First-principles data

Compound  Symmetry  Functional  Calculated band gap [eV]
NaLi2F3  Immm  GW (G₀W₀@PBE)  11.85